orthorhombic TiTe₂ in Pbcn, #60 | N12 | formation enthalpy: -0.57 eV atom⁻¹ [experimental value: TiTe2 (P-3m1): formation enthalpy = -50.9 kcal/mol]
BaAg3Si in R3m | r²SCAN+SOC | volume: 23.8 Å³ per atom
Rb2ZrBr5I in I4mm | DD-RSH-CAM | theoretical bandgap: 4.88 eV
tetragonal Li₂Cs₂SeTe in P4mm, #99 | PBEsol | harmonic mean of the directional hole effective masses: 0.800 m_e | modulus of rigidity (Hill average): 11.20 GPa | Young's modulus (Voigt–Reuss–Hill average): 28.01 GPa | C11: 36.28 GPa | C12: 8.50 GPa